Calculated properties

| Compound | Symmetry | Case | Functional | Result |
|---|---|---|---|---|
| Cs₃F₂Cl | P3̄m1 | - | HSE06 hybrid DFT | cell parameter a 4.482 Å; c lattice constant 11.16 Å; D_calc 4.036 g/cm3; average distance from each atom to its closest neighbor 3.137 Å; closest atom–atom distance 3.080 Å |
| HfSbS₄ | - | point defect F_S (next to 2 Hf and 1 Sb) in a sheet, 1 of 24 replaced | r2SCAN meta-GGA | cell parameter a 3.658 Å; b-axis lattice constant 6.545 Å; distance between the outermost atomic planes 3.216 Å; average distance from the impurity site to the 3 nearest atoms 2.419 Å; change in the in-plane area per atom 0.223 % |
| Ga₂AlN₃ | Pm | point defect Hg_Al (site 2 of 2), 1 of 8 replaced | r2SCAN meta-GGA | cell parameter a 5.490 Å; b-axis lattice constant 3.176 Å; c lattice constant 7.760 Å; average distance from the impurity site to the 4 nearest atoms 2.213 Å; volume change per atom 2.036 % |
| TaV2W2Si10 | I4/mmm | - | r2SCAN meta-GGA | cell parameter a 3.186 Å; c lattice constant 39.30 Å |